Calculated properties

HfTl₂Se₃ (space group P2₁/m), selenium on the thallium site, Wyck. 2e, frac. coords [0.06, 0.25, 0.16] by r²SCAN+rVV10 with HSE06 band edges => transition level above valence band (+1/-1) 0.11 eV, transition level below conduction band (+1/-1) 0.92 eV
Mo₅Bi₁₄O₃₆ (space group C2), molybdenum on the bismuth site, Wyckoff 4c, x = 0.24, y = 0.0, z = 0.81 by r²SCAN with HSE06 band edges (remark: further charges may be stable) => transition level above valence band (+3/+2) 2.40 eV, transition level below conduction band (+3/+2) 1.24 eV, transition level above valence band (+2/-1) 2.82 eV, transition level below conduction band (+2/-1) 0.82 eV, transition level above valence band (-1/-2) 3.25 eV, transition level below conduction band (-1/-2) 0.38 eV
α-quartz germanium dioxide, vacancy–hafnium complex (V_Ge–Hf_Ge) by hybrid DFT (HSE06) (remark: Hf_Ge–v_Ge(-2) can rearrange into a lower defect; Hf_Ge–v_Ge(-4) may not be converged) => transition level above valence band (-2/-4) 4.64 eV, transition level below conduction band (-2/-4) 0.83 eV
wurtzite gallium nitride (space group P6₃mc), native gallium interstitial by DFT (r2SCAN) => transition level above valence band (+3/+2) 1.33 eV, transition level above valence band (+2/+1) 1.51 eV
Sc₃YO₆ (space group Ia-3), native scandium interstitial by DD-RSH-CAM => transition level above valence band (+3/+2) 5.43 eV, transition level below conduction band (+3/+2) 1.64 eV, transition level above valence band (+2/+1) 5.70 eV, transition level below conduction band (+2/+1) 1.36 eV, transition level above valence band (+1/0) 6.53 eV, transition level below conduction band (+1/0) 0.54 eV
stannite SnCdAg₂S₄, cadmium-site indium by DD-RSH-CAM => transition level above valence band (+1/0) 1.72 eV, transition level below conduction band (+1/0) 0.02 eV
wurtzite AlN (space group P63mc), C on N's site next to Mg on Al's site by hybrid DFT (HSE06) => transition level above valence band (0/-1) 1.28 eV, transition level below conduction band (0/-1) 4.32 eV, transition level above valence band (-1/-2) 3.07 eV, transition level below conduction band (-1/-2) 2.53 eV
Ga₂CuAsS₂ (space group I-4m2), copper-site neodymium by r²SCAN with HSE06 band edges (remark: further charges may be stable; 4f levels left out) => transition level above valence band (+2/0) 1.03 eV, transition level below conduction band (+2/0) 0.13 eV
Sb4(P2Se6)3 (space group P21/c), As on Se's site, site 4e at 0.16 0.65 0.11 by r²SCAN+rVV10 with HSE06 band edges => transition level above valence band (+1/-1) 0.66 eV, transition level below conduction band (+1/-1) 1.41 eV
In₄As₃P (space group Pmm2), indium-site tin, Wyckoff position 1a (0, 0, 0) by r²SCAN+rVV10 with HSE06 band edges => transition level above valence band (+1/0) 0.63 eV, transition level below conduction band (+1/0) 0.00 eV
NbK₃Se₄ (space group Pnma), niobium-site tungsten by hybrid DFT (HSE06) => transition level above valence band (+1/0) 1.66 eV, transition level below conduction band (+1/0) 1.00 eV, transition level above valence band (0/-1) 2.55 eV, transition level below conduction band (0/-1) 0.11 eV
BiRhSe (space group P213), interstitial H by r²SCAN with HSE06 band edges => transition level above valence band (+1/0) 0.68 eV, transition level below conduction band (+1/0) 0.02 eV
La₄N₂Se₃ (space group C2/c), selenium-site arsenic, 8f site, fractional coordinates 0.12, 0.13, 0.54 by hybrid DFT (HSE06) => transition level above valence band (+1/0) 0.83 eV, transition level below conduction band (+1/0) 1.55 eV, transition level above valence band (0/-1) 0.98 eV, transition level below conduction band (0/-1) 1.41 eV
Mo₂ZnO₇ (space group P2₁), zinc-site cobalt by DD-RSH-CAM (remark: further charges may be stable) => transition level above valence band (+3/+1) 0.76 eV, transition level below conduction band (+3/+1) 6.30 eV, transition level above valence band (+1/0) 2.97 eV, transition level below conduction band (+1/0) 4.09 eV, transition level above valence band (0/-1) 6.47 eV, transition level below conduction band (0/-1) 0.59 eV
SrSn(PO4)2 (space group C2/c), Li on Sr's site by hybrid DFT (HSE06) (remark: further charges may be stable) => transition level above valence band (0/-1) 0.69 eV, transition level below conduction band (0/-1) 5.13 eV
Mg3Se2S (space group Cc), N on S's site by r²SCAN+rVV10 with HSE06 band edges (remark: further charges may be stable) => transition level above valence band (0/-1) 1.23 eV, transition level below conduction band (0/-1) 2.62 eV
gamma-tantalum oxynitride, nitrogen on the oxygen site, atomic position 4i: 0.36, 0, 0.79 by hybrid DFT (HSE06) => transition level above valence band (+3/+2) 0.49 eV, transition level below conduction band (+3/+2) 2.88 eV
ceria (CeO₂) (space group Fm-3m), aluminum interstitial defect by hybrid DFT (HSE06) => transition level above valence band (+3/+2) 2.90 eV, transition level below conduction band (+3/+2) 0.61 eV
Zr₂SeS₃ (space group C2/m), selenium vacancy by hybrid DFT (HSE06) (remark: further charges may be stable) => transition level above valence band (+2/+1) 1.29 eV, transition level below conduction band (+2/+1) 0.05 eV, transition level above valence band (+1/0) 1.33 eV, transition level below conduction band (+1/0) 0.01 eV
antifluorite lithium oxide, copper interstitial defect by DD-RSH-CAM => transition level above valence band (0/-1) 8.05 eV, transition level below conduction band (0/-1) 1.07 eV
Li4UO5 (space group I4/m), Li vacancy by r²SCAN with HSE06 band edges (remark: further charges may be stable) => transition level above valence band (0/-1) 0.85 eV, transition level below conduction band (0/-1) 3.19 eV
ThBa₃Se₅S₂ (space group Imm2), sulfur-site phosphorus by hybrid DFT (HSE06) => transition level above valence band (+3/+1) 0.41 eV, transition level below conduction band (+3/+1) 2.07 eV, transition level above valence band (+1/0) 0.92 eV, transition level below conduction band (+1/0) 1.57 eV, transition level above valence band (0/-1) 1.21 eV, transition level below conduction band (0/-1) 1.27 eV
HZO (space group Pc), yttrium–strontium complex (Y_Zr–Sr_Hf), alloy with ordered site occupancy by DFT (r2SCAN) (remark: the host may rearrange around Sr_Hf–Y_Zr(+1); the host may rearrange around Sr_Hf–Y_Zr(0)) => transition level above valence band (+1/0) 0.06 eV
CeSiO4 (space group I41/amd), Ce vacancy by r²SCAN with HSE06 band edges => transition level above valence band (0/-2) 1.20 eV, transition level below conduction band (0/-2) 1.97 eV, transition level above valence band (-2/-4) 1.38 eV, transition level below conduction band (-2/-4) 1.80 eV